With ωB97M-V/SMD//B3LYP-D4, we obtain for Zr–O bond cleavage in Zr(OH)F2-OZr(OH)3 (a cluster model of ZrO2) by H3PO4 in aqueous solution (plus 3 explicit H2O, etchant conc. 1 M, route beginning with attachment of the incoming group to the metal) (remark: this method missed its lab check; includes the metal's uptake of water; the metal may hold too few waters; forms with a further bridge, which can be much lower, were left out) a ΔG(separated reactants → reactant complex) at 25 °C of -104.0 kJ/mol, a relative Gibbs energy of TS1 (Zr-O formation, 25 °C, separated reactants taken as zero) of -97.4 kJ/mol, a free-energy difference at 25 °C (first intermediate, with the bond intact and a non-water entering group attached to the metal, minus separated reactants) of -149.3 kJ/mol, a relative Gibbs energy of TS2 (hydrogen transfer, 25 °C, separated reactants as zero) of -122.2 kJ/mol, a ΔG(separated reactants → Int2) at 25 °C, with the bond still intact and a new ligand other than water on the metal of -142.6 kJ/mol and a Gibbs free energy of TS3 (Zr-O bond formation) relative to the separated reactants at 25 °C of -106.6 kJ/mol.